crystal  space group  system  method  result  experiment
Mn2STe  R3m  -  revTPSS  density of electronic states g(E) within roughly 0.2 eV on either side of the Fermi level 0.362 states/eV per atom; Fermi-surface average of v$_{F}$ 1.904 10⁵ m/s; spin polarization near E$_{F}$ -45.58 %; maximum local spin moment 4.369 Bohr magnetons  -
Sc$_{4}$HgPb  P-6m2  -  DFT (LDA)  density of electronic states g(E) within roughly 0.2 eV on either side of the Fermi level 1.423 states/eV per atom  -
B1 indium arsenide  -  -  PBE+D3(BJ)  density of electronic states g(E) within roughly 0.2 eV on either side of the Fermi level 0.574 states/eV per atom; Fermi-surface average of v$_{F}$ 8.375 10⁵ m/s; G$_{VRH}$ 28.52 GPa; VRH-averaged elastic modulus E 75.32 GPa; single-crystal elastic constant C11 152.3 GPa; single-crystal elastic constant C12 28.66 GPa  InAs (F-43m): shear modulus = 30.5 GPa (isotropic average), Young's modulus = 74 GPa
TiTaGe$_{2}$Si$_{2}$  C2  -  rSCAN  density of electronic states g(E) within roughly 0.2 eV on either side of the Fermi level 0.265 states/eV per atom  -
W3Ag  P2/m  +2% biaxial strain in the (010) plane  DFT-PBEsol  density of electronic states g(E) within roughly 0.2 eV on either side of the Fermi level 0.707 states/eV per atom  -
Pt2Ge  P63/mmc  on the lattice of Co2Ge  DFT (LDA)  density of electronic states g(E) within roughly 0.2 eV on either side of the Fermi level 0.424 states/eV per atom  -
In2B2PBi3  Pmm2  -  DFT-PBEsol  density of electronic states g(E) within roughly 0.2 eV on either side of the Fermi level 0.392 states/eV per atom  -
rutile iridium oxide  -  (110) plane strained biaxially by +0.5%  DFT-PBE  density of electronic states g(E) within roughly 0.2 eV on either side of the Fermi level 0.507 states/eV per atom; strain energy E$_{s}$ 1.110 meV/atom; mean in-plane stress (negative in compression) 3.249 GPa  -
Sr2RuSnO6  I4/m  -  RPBE  density of electronic states g(E) within roughly 0.2 eV on either side of the Fermi level 0.421 states/eV per atom; spin polarization near E$_{F}$ -98.01 %; maximum local spin moment 1.400 Bohr magnetons  -
NiPbS$_{2}$  P-3m1  -  LAK  density of electronic states g(E) within roughly 0.2 eV on either side of the Fermi level 0.603 states/eV per atom; Fermi-surface average of v$_{F}$ 4.105 10⁵ m/s  -
NaTiSSe  Pmm2  (001) plane strained biaxially by +3%  RPBE  density of electronic states g(E) within roughly 0.2 eV on either side of the Fermi level 0.605 states/eV per atom; spin polarization near E$_{F}$ 96.40 %; maximum local spin moment 0.854 Bohr magnetons  -
Fe$_{3}$RhN  Pm-3m  (111) plane strained biaxially by +1.6%  DFT (LDA)  density of electronic states g(E) within roughly 0.2 eV on either side of the Fermi level 1.220 states/eV per atom; spin polarization near E$_{F}$ -6.45 %; maximum local spin moment 1.960 Bohr magnetons; strain energy E$_{s}$ 4.679 meV/atom; mean in-plane stress (negative in compression) 5.146 GPa  -
LiZn$_{2}$  P6/mmm  -  PBE+D3(BJ)  density of electronic states g(E) within roughly 0.2 eV on either side of the Fermi level 0.249 states/eV per atom; Fermi-surface average of v$_{F}$ 10.61 10⁵ m/s  -
HfVN$_{2}$  P4/mmm  -  DFT-PBEsol  density of electronic states g(E) within roughly 0.2 eV on either side of the Fermi level 0.722 states/eV per atom; Fermi-surface average of v$_{F}$ 4.298 10⁵ m/s; G$_{VRH}$ 167.9 GPa; VRH-averaged elastic modulus E 418.1 GPa; single-crystal elastic constant C11 504.6 GPa; single-crystal elastic constant C12 228.8 GPa  -
ZrTa$_{2}$Si$_{6}$  C222  -  DFT-PBEsol  density of electronic states g(E) within roughly 0.2 eV on either side of the Fermi level 0.224 states/eV per atom  -
Zr$_{3}$MoN$_{4}$  Cmmm  3 GPa  DFT (LDA)  density of electronic states g(E) within roughly 0.2 eV on either side of the Fermi level 0.313 states/eV per atom  -